Computed values

Calculations on the 99Ru Mössbauer spectrum of Ru-Pd-Ga compound RuPdGa2 (No. 225) with r²SCAN yield a Ru isomer shift δ (vs. Ru metal) of -0.68 mm/s and a Ru quadrupole coupling constant of 0.00 mm/s.

With r2SCAN+rVV10, we obtain for Cs2PuO2Cl4 (C2/m) a C44 of 5.5 GPa, a C55 of 8.2 GPa, a C66 of 9.6 GPa, a C15 of -3.4 GPa, a C25 of -3.4 GPa and a C35 of -1.7 GPa.